[rev-vdW-DF2] TiRuAl (Amm2): electronic density of states near the Fermi level (within about 0.4 eV) = 1.025 states/eV per atom